First-principles data

[DFT-PBEsol] hydroxylated α-Al2O3(0001) with a bridging OH density of 15.3 nm⁻², band of the rock of CH3 bonded to Si (the 2nd highest in wavenumber of 3 such; 2 modes per cell) at the reacting site before the step O-SiMe3* + TiCl4 → O-TiCl3* + SiMe3Cl (earlier: SiMe3(NMe2) binds at O-H and loses NMe2 as HNMe2), cell area 1.4 nm² (remark: such values missed their lab check in r2SCAN+rVV10): harmonic wavenumber (intensity-weighted mean) = 728 cm-1
[DFT-HSE06] cubic gallium(III) phosphide, Mn substituting for Ga (Mn_Ga), charge 0, spin 2, about C3v symmetry, nucleus: Ga with 4 P at 2.33 to 2.36 Å, 3.9 Å from the atom with the most spin, mean of 6 alike (remark: the isotropic part lacks core polarization): principal ⁶⁹Ga hyperfine value (smallest in size) = 15.7 MHz, principal ⁶⁹Ga hyperfine value (middle in size) = 16.0 MHz, principal ⁶⁹Ga hyperfine value (largest in size) = 18.5 MHz
[ωB97M-V/SMD//B3LYP-D4] wet-etch hydrolysis of the Si-O bond of Si(CH2SiH3)(OH)2-OSiH3 by water with H3PO4 as helper (cluster stand-in for a low-k film or silane monolayer), explicit solvation by 3 further H2O, 1 mol dm⁻³ etchant, by an associative mechanism (remark: this method missed its lab check; the change with temperature is unreliable): Gibbs energy barrier at 80 °C (largest rise from the reactants or any minimum reached first) = 107.6 kJ/mol, log10 of the Eyring rate per bond in s⁻¹ (80 °C, 1 mol/L of etchant) = -3.1, Gibbs energy barrier at 160 °C (largest rise from the reactants or any minimum reached first) = 125.9 kJ/mol, log10 of the Eyring rate per bond in s⁻¹ (160 °C, 1 mol/L of etchant) = -2.2
[HSE06 on r2SCAN geometries] an extra Ge atom in silicon-rich hydrogenated amorphous silicon nitride (SiN:H) with 13% H, charge +1, Fermi level at mid-gap, mean over cells' lowest sites (remark: not checked against measurements; the glass is a bond-switching model; an electronic state is unsure): solution energy (against a free Ge atom) = -1.30 eV
[rev-vdW-DF2] AlI3 adsorbed on Al-terminated Al3Ti(110) precovered with 10.0 Cl per nm², surface cell area 1.4 nm² (remark: the surface itself rearranges; the layer has a lower arrangement that the search missed; may include a further rebuilding of the surface): net Bader charge on the adsorbate = 0.08 e, work function change on adsorption = 0.73 eV, highest harmonic wavenumber of the adsorbate = 371 cm-1
[harmonic transition-state theory on r2SCAN+rVV10//rev-vdW-DF2] elementary step Si3H8* → SiH3SiH2* + SiH3* on the Si-terminated C54-TiSi2(111) slab bearing 4.4 CH3CH(CH3)O species per nm², surface cell area 1.36 nm² (remark: the same calculation in rev-vdW-DF2 missed its lab check on clean surfaces' barriers; the surface itself rearranges; the layer rearranges into a lower form than its reference; an adsorbed state may be short-lived; it may split as it lands; the layer has a lower arrangement that the search missed; the saddle has no imaginary mode on a rigid slab; counts from the reactant's rearranged layer; the top may be too high, as its layer is in a higher form than the reactant's; the search may have missed a lower arrangement of the layer): log10 of the forward rate constant in s⁻¹ (200 °C) = -14.9, log10 of the forward rate constant in s⁻¹ (300 °C) = -10.8, log10 of the forward rate constant in s⁻¹ (400 °C) = -8.0
[LAK with a full core hole on r2SCAN geometries] amorphous indium-gallium oxide (1:2 In:Ga), O atom (of a hydroxyl; neighbours Ga at 1.86 Å (which has 5 O), In at 2.28 Å (5 O); H at 0.973 Å; 0.97 Å from the defect) at interstitial H (charge +1; as a hydroxyl; nearest metals Ga at 2.5 Å, In at 2.9 Å, In at 2.9 Å, Ga at 3.0 Å and Ga at 3.2 Å), broadening = 1 eV, energy calibrated to expt. ZnO peak (remark: such values missed their lab check; a learned potential made the glass; the structure isn't a minimum in HSE06): onset of the O K-edge absorption (where the cross-section reaches 0.25 Mb) = 533.81 eV, centroid of the O K-edge absorption (over 528 to 548 eV) = 539.18 eV, peak energy of the O K-edge absorption (1st of 2 peaks) = 536.6 eV, peak energy of the O K-edge absorption (2nd of 2 peaks) = 540.2 eV
[r2SCAN ΔSCF] hafnon (hafnium orthosilicate), complex formed by N substituting for O and P substituting for Si (N_O–P_Si), charge -2, atom: N with 1 P at 1.56 Å and 2 Hf at 2.11 to 2.14 Å, part of the defect (remark: such values missed their lab check): core-level N 1s binding-energy shift (relative to N on O's site at charge -1) = 0.27 eV, initial-state part of the N 1s shift (relative to N on O's site at charge -1) = 0.24 eV, final-state (screening) part of the N 1s shift (relative to N on O's site at charge -1) = 0.03 eV
[PBEsol on r2SCAN geometries] cubic titanium mononitride (No. 225), vacancy-mediated Be diffusion, occupying the N lattice site, associated with a missing N atom (remark: not checked against measurements; activation energies built on it missed their lab check): migration barrier (in all three dimensions) = 2.20 eV, top of the highest hop in which the guest moves (above the lowest guest-vacancy pair) = 1.95 eV
[r2SCAN with semicore states] amorphous In-Ga-Zn oxide (In:Ga:Zn = 10:1:1), O atom (bonded to 4 In at 2.12 to 2.30 Å), defect-free, quenched sample 6 (remark: such values missed their lab check; a learned potential made the glass): quadrupole coupling C_Q of ¹⁷O = -1.60 MHz
[HSE06 on r2SCAN geometries] amorphous indium-gallium oxide (2:1 In:Ga), O atom (bonded to 2 In and 2 Ga; 3.83 Å from the defect) at an O vacancy holding one H (charge -1; as H on metal; the missing O was bonded to 1 In and 2 Ga; nearest metals In at 1.7 Å, Ga at 1.9 Å, Ga at 2.4 Å, In at 3.2 Å and Ga at 3.4 Å) (remark: such values missed their lab check; a learned potential made the glass; it may ionize in a larger cell; metals trap two of the electrons, and in HSE06 such forms are almost never as stable as charge +1): quadrupole coupling C_Q of ¹⁷O = 1.05 MHz
[PBEsol on HSE06 geometries] diamond cubic elemental silicon (No. 227), complex formed by a substitutional Ga dopant and Mn at an interstitial site (Ga_Si–Mn_i), charge +1, spin 5/2, about C3v symmetry, nucleus: Si with 4 Si at 2.35 to 2.36 Å, 4.62 Å from the atom with the most spin, mean of 3 alike (remark: the isotropic part lacks core polarization): isotropic ²⁹Si hyperfine coupling a = -2.20 MHz, axial ²⁹Si hyperfine coupling b (A∥ = a + 2b) = -0.29 MHz